First-principles data

transition-state theory on HSE06-D3(BJ)//r2SCAN+rVV10 gives the reaction O-[C4H12NSi]* + Hf(NMe2)4 → O-Hf(NMe2)3* + [C4H12NSi]NMe2 (Hf(NMe2)4 = tetrakis(dimethylamido)hafnium) at a full inhibitor layer of bis(dimethylamino)dimethylsilane (bound by SiMe2(NMe2)2 + H* → SiC4H12N* + C2H7N; 2.0 per nm²), less one molecule per cell, on (0001) surface of β-Si3N4 with 6.0 OH and 6.0 NH groups per square nanometre (1.50 nm² supercell, gas pressure 10 Pa) (remark: not checked against measurements; a structure isn't fully relaxed; an upper limit; from a constrained structure, not a true saddle; the final products' energy is unknown; the slab has a lower form; the true top may be higher; with estimated vibrations) a log10 of the net rate per site in s⁻¹ at 150 °C, for this reaction in the absence of competing ones of -14.0, a log10 of the net rate per site in s⁻¹ at 250 °C, for this reaction in the absence of competing ones of -12.1 and a log10 of the net rate per site in s⁻¹ at 350 °C, for this reaction in the absence of competing ones of -10.8. B3LYP-D4/C-PCM predicts that the fifth transition state in the aqueous cleavage of the Si-N bond of Si(NH2)2F-NHSiH3 (a cluster model of silicon nitride) by acid hydrolysis with H3O⁺ (2 further explicit waters, etchant at 1 mol/L, associative path; at this point: Si-N breaks) has a Si–N distance to the leaving group of 2.931 Å and an imaginary frequency magnitude of 49 1/cm. HSE06 + one-dimensional multiphonon theory predicts that a F interstitial neighboring a vacant Si site in zinc blende SiGe (alloy with ordered site occupancy, spin-only moment 1 μ_B at charge state 0, 2 μ_B at charge state -1) (remark: the same atoms are lower as another defect; the spin is unsure; from an extrapolated curve; other routes probably dominate; such values missed their lab check badly, and real capture can be far faster) has a direct multiphonon hole capture cross-section at 150 K, charge state -1 of 1.9e-24 cm², a direct multiphonon hole capture cross-section at 450 K, charge state -1 of 1.3e-18 cm², a hole trapping coefficient at 300 K via direct multiphonon emission, trap charge state -1 prior to capture of 3e-13 cm³/s and an apparent activation energy E_σ for hole capture at charge -1, from the cross-section near 300 K of 0.31 eV. transition-state theory on ωB97M-V//PBE0-D3(BJ) predicts that the gas-phase reaction GeMe3(NEt2) → GeMe3(NHEt) + C2H4 (remark: not checked against measurements) has a base-10 logarithm of the high-pressure limiting rate constant (in s⁻¹) at 200 °C of -15.6, a base-10 logarithm of the high-pressure limiting rate constant (in s⁻¹) at 300 °C of -10.6 and a base-10 logarithm of the high-pressure limiting rate constant (in s⁻¹) at 400 °C of -7.0. RPBE//rev-vdW-DF2 gives the NH3* + I* → NH2* + HI* step on the (110) surface of NiAl with mixed Al/Ni termination (remark: not checked against measurements) a reaction energy E_rxn, non-interacting separate adsorbates of 1.64 eV. ωB97M-V//PBE0-D3(BJ) predicts that the gas-phase reaction Al(CH3CH(CH2)CH3)2(CH3O) → Al(CH3O) + CH3CH(CH3)CH2CH2CH(CH3)CH3 (remark: not checked against measurements) has a reaction enthalpy Δ_rH at T = 298 K of 75.3 kJ/mol. PBEsol ΔSCF on r2SCAN+rVV10 geometries gives a C atom (bonded to 3 H and Si; C-Si 1.85 Å) of intact adsorbed SiMe3(NMe2) on dried a-SiO2 with strained, exposed Si atoms and 1.4 free OH groups per nm² (adsorbed at a surface density of 0.69 × 10¹⁴ per cm²) (remark: not checked against measurements; one small patch, and a learned potential made the glass; the surface is metastable, as it has a lower form) a ΔE_B(C 1s) relative to C bound to one Si and 3 H in gaseous (CH3)3SiN(CH3)2 of 0.08 eV. HSE06 on r2SCAN geometries predicts that Co migration by the interstitial mechanism in VN (P-6m2) (remark: not checked against measurements; a hybrid on so coarse a k-mesh is unreliable in a metal) has a migration energy for three-dimensional diffusion of 2.55 eV. r2SCAN on HSE06 geometries predicts that a substitutional Al impurity at the Si site in sinoite (Si2N2O) (charge 0, spin 1/2, about C1 symmetry, nucleus: O with 2 Si at 1.61 to 1.64 Å, 2.64 Å from the atom with the most spin) (remark: in a test radical the isotropic part was over 25% off the all-electron value) has a ¹⁷O Fermi contact term of -11.0 MHz and an electron–nuclear dipolar coupling constant T for ¹⁷O (A∥ = A_iso + 2T) of -5.22 MHz. r²SCAN gives a vacant C site neighboring a substitutional O impurity at the C site in 4H-SiC (P6_3mc, no. 186) (4H structure, net charge 0, on one carbon site having 4 silicon atoms 1.89 Å away and another having 4 between 1.88 and 1.90 Å away) (remark: the vacancy's electrons may be shared out unevenly) a Bader charge of one Si atom 1.3 Å from the defect center of 1.21 e, a Bader charge of one Si atom 2.0 Å from the defect center of 2.79 e, an average partial charge from Bader analysis of 2 silicon atoms 2.4 Å away from the defect center of 1.77 e, an average partial charge from Bader analysis of 2 carbon atoms 2.7 Å away from the defect center of -2.58 e, an average partial charge from Bader analysis of 2 silicon atoms 3.0 Å away from the defect center of 2.80 e and a Bader charge of one Si atom 3.5 Å from the defect center of 1.85 e. rev-vdW-DF2 gives the AlCl/Mo(110) adsorption system (remark: some starts fell apart, so it may be short-lived) a change in zero-point energy upon adsorption of 0.04 eV, a q_ads (Bader) of 0.31 e, a work function change upon adsorption at one adsorbate per 1.12 nm² of 0.49 eV and a highest harmonic vibrational frequency of the adsorbate of 539 1/cm. ωB97M-V//PBE0-D3(BJ) predicts that the gas-phase reaction WOBr4 + SiH4 → W(O)HBr3 + SiH3Br (remark: not checked against measurements) has a reaction enthalpy ΔH_r at T = 298 K of -21.8 kJ/mol, a Gibbs free energy of reaction at 298 K and 1 bar of -31 kJ/mol, a Gibbs free energy of reaction at 500 K and 1 bar of -38 kJ/mol and a Gibbs free energy of reaction at 700 K and 1 bar of -45 kJ/mol. harmonic transition-state theory on rev-vdW-DF2 predicts that the reaction SiCl2* → SiCl* + Cl* on Si-terminated C49-TiSi2(021) (axes a < c < b) (remark: this method missed its lab check on barriers) has a log10 of the rate constant of the forward reaction in s⁻¹ at 200 °C of 8.2, a log10 of the rate constant of the forward reaction in s⁻¹ at 300 °C of 9.0, a log10 of the rate constant of the forward reaction in s⁻¹ at 400 °C of 9.5, a base-10 logarithm of the per-site reverse rate constant in s⁻¹ at 300 °C and unit coverages of 2.8 and a log10 of the reactive uptake coefficient per gas-surface collision at T = 300 °C of 0.0. r²SCAN gives polar orthorhombic (Pca21) ZrO2 with Ti on 6.25% of the cation sites ((001) film with ε_xx = ε_yy = +1% in the film plane, one quasirandom Zr30Ti2O64 supercell, monodomain, index 1 for the long axis, index 3 for the polarization direction relative to fluorite) (remark: not checked against measurements) a stiffness matrix element C11 of 240 GPa, a stiffness matrix element C22 of 361 GPa, a stiffness matrix element C33 of 361 GPa, a stiffness matrix element C23 of 113 GPa, a stiffness matrix element C13 of 65 GPa and a stiffness matrix element C12 of 77 GPa. r2SCAN ΔSCF on HSE06 geometries gives an O atom (bonded to 1 H at 0.96 Å, 1 Si at 1.83 Å and 1 Hf at 2.19 Å; bonded to the added H; 0.7 Å into the amorphous SiO2 from the interface) at interstitial H (charge +1; 1.5 Å into the amorphous SiO2 from the interface) in a stack of m-HfO2(001) on a-SiO2 (remark: atoms' shifts narrowly missed their lab check; one small model of the interface) an E_B(O 1s, with defect) − E_B(O 1s, same atom without defect) of 2.48 eV. r²SCAN predicts that ZnO (P6_3mc, no. 186) (WZ phase) has an a-axis length of 3.240 Å and a unit-cell parameter c of 5.217 Å. PBEsol on HSE06 geometries gives a vacant In site neighboring a substitutional Sn impurity at the In site in bixbyite In2O3 (Ia-3, no. 206) (charge -1, spin 1/2, on the In site with 6 O at a mean 2.18 Å and the In site with 6 O at a mean 2.19 Å, about C1 symmetry, nucleus: Sn with 6 O at 1.99 to 2.15 Å, part of the defect, 5.36 Å from the atom with the most spin) (remark: this charge is never the stable one) a spin density integrated over the atom's Voronoi cell of 0.000 electrons. ωB97M-V//ωB97X-D3(BJ) predicts that gaseous SiH2ClSiH2 (remark: not checked against measurements) has an IP_ad (cation rearranges during geometry optimization) of 7.12 eV. BEEF-vdW on rev-vdW-DF2 geometries predicts that an ordered monolayer of the sulfonic acid C12H26O3S (R-SO3H → RSO3* + H*, R = dodecyl, H* on a surface anion) on clean anatase TiO2(101) surface (remark: not checked against measurements; a small difference, which magnifies errors) has a reaction energy per additional molecule as coverage goes from 2.58 to 3.45 nm⁻² (negative if favourable) of -1.8 eV and a reaction energy per additional molecule as coverage goes from 3.45 to 5.17 nm⁻² (negative if favourable) of -0.8 eV. r2SCAN-D4//ωB97X-D3(BJ) gives the gas-phase dissociative ionization e⁻ + tBuCl → CH3CClCH3 + CH3⁺ + 2 e⁻ (parent molecule: tert-butyl chloride) an E_th (thermochemical, 0 K) of 13.40 eV. r2SCAN+rVV10 with HSE06 band edges + a hydrogenic model with r2SCAN's band mass predicts that interstitial Cu in wurtzite CdS (P63mc) (in the growth that favours it most, with chemical potentials relative to the elements of 0 eV for Cu) (remark: a lower state may be missing; not checked against measurements) has a formation energy (charge 0, Fermi level at VBM) of 1.74 eV. r2SCAN+rVV10 gives the reaction Al-O + H2 → Al-H + H-O of one molecule with one Al-O bond in Al2O3 with an amorphous structure (for one 1.79 Å Al–O linkage taken as typical, its attacked Al starting with 5 bonds to O and its outgoing O with 3 to Al at 121° and 129° to the linkage, once the molecule has reacted) (remark: a learned potential made the glass; other bonds change too; the attacked bond doesn't fully break) a net charge on the attacked Al by Bader partitioning of 2.49 e, a partial charge (Bader) on the leaving O of -1.51 e, an atoms-in-molecules (AIM) net charge of the molecule's attacking hydrogen of -0.75 e and a Bader effective charge of the H atom that undergoes transfer of 0.60 e. LAK + Boltzmann transport predicts that Si-terminated CaF2-type CoSi2(111) with a single O atom adsorbed per surface supercell (slab cut with (Co) as the second layer, 0.77 Å beneath the top one, surface area per cell 147 Å²) (remark: the same calculation in r2SCAN missed its lab check on pure metals) has a surface diffuseness 1 − p (0 = fully specular) of 0.582, a (ρ_film − ρ_0)·t/2 for a thick film with two identical surfaces of 11.09 μΩ cm nm, a diffuse scattering cross section per defect of 41.7 Å² and an added resistivity × thickness versus the clean surface, scaled to one defect per nm² of 7.95 μΩ cm nm. r2SCAN+rVV10 predicts that EtNH2 adsorbed on TiN(111), with a full layer of NH in the places of the next N (not dissociated, surface concentration 1.08E14 cm-2) (remark: an idealized termination) has an adsorbate net charge from Bader analysis of -0.01 e and an adsorbate-induced work function change of 0.05 eV.